monoclinic ordered Mg₀.₅Cd₀.₅Sn₂O₃ [Pm] by r2SCAN → calculated E_gap 0.41 eV
tetragonal Rh-Au compound RhAu [I4₁/amd], with the lattice vectors of RhNi by LDA → calculated E_gap 0.00 eV
rhombohedral Ga₄CdSb₄Se [R3m] by PBEsol → calculated E_gap 0.00 eV
orthorhombic ordered In₀.₄Ga₀.₆As [Imm2] by r2SCANh → calculated E_gap 0.84 eV; vs experiment: In0.4Ga0.6As (alloy, F-43m): band gap 0.9 eV (polycrystal, direct, n-type, extrapolated to 0 K, optical absorption)